Computed values

ScPb2TaO6 (space group Pmm2), -2% uniaxial strain along [001] by MACE-MPA-0 (machine-learned potential) → energy relative to the unstrained cell 1.559 meV/atom, uniaxial stress, positive in tension -1.929 GPa
AuZnGa₄ (space group Pmn2₁) by PBEsol → density 8.630 g/cm³, mean distance to the nearest neighbour 2.632 Å, lattice constant a 4.151 Å, lattice constant b 6.572 Å, lattice constant c 7.636 Å, mean distance from the Zn site to its 9 nearest neighbours 2.733 Å
Au₃In₂Sb (space group C2/m) by PBE → density 11.51 g/cm³, mean distance to the nearest neighbour 2.921 Å, lattice constant a 8.878 Å, lattice constant b 5.327 Å, lattice constant c 5.853 Å, β of the conventional cell 100.8 °
ordered YGa₁.₅Al₁.₅N₄ (space group Pm) by SCAN (remark: doubtful: it includes the strain energy of another functional's geometry) → formation energy -1.1 eV per atom
ZnPb₃O₄ (space group P4mm) by MACE-MPA-0+D3(BJ) (machine-learned potential) → bulk modulus 36 GPa
Ti₄CN₃ (space group Pm-3m), pressurized to 10 GPa by BLYP → density of states within about 0.2 eV of the Fermi level 0.395 states/eV per atom
Ge₂HfSiN₄O₂ (space group P1), -1% uniaxial strain parallel to [010] by PBE → volume 15 Å³ per atom
SrNb₂C₂ (space group P2/m), biaxially strained by -1% in the (001) plane by PET-OMat-S (machine-learned potential) → volume 17 Å³ per atom
Bi2RuFeO6 (space group R3), +2% biaxial strain in the (0001) plane by r2SCAN → density of states within about 0.2 eV of the Fermi level 0.593 states/eV per atom, spin polarisation near the Fermi level 1.81 %, largest spin moment on one atom 3.928 μB
Mg₂ZnO₃ (space group P-3m1), -3.6% uniaxial strain parallel to [0001] by r2SCAN (remark: without LO-TO splitting) → highest zone-center phonon 645 cm⁻¹
Fe2OSe (space group I-4m2) by HSE06 (remark: not the ground state) → theoretical band gap 0.0 eV
VTi2MoSi8 (space group P4/mmm) by PET-OMat-S (machine-learned potential) → formation energy -0.4 eV per atom